| formula | symmetry | case | functional | result |
|---|---|---|---|---|
| Cu2Ta | I4/mmm, #139 | - | HSEsol | density of states within about 0.2 eV of the Fermi energy 0.662 states/eV per atom; average electron speed at the Fermi level 6.246 10⁵ m/s |
| HfS6SnV | Cm, #8 | - | rev-vdW-DF2 | total magnetic moment per atom 0.11 Bohr magnetons per atom |
| Mg8SeTe7 | Pmm2, #25 | +4.5% uniaxial strain along [010] | r²SCAN0 | theoretical E_gap 3.85 eV |
| MgPd3Y2 | P4/mmm, #123 | - | OFR2 | cell volume per atom 19.2 Å3/atom |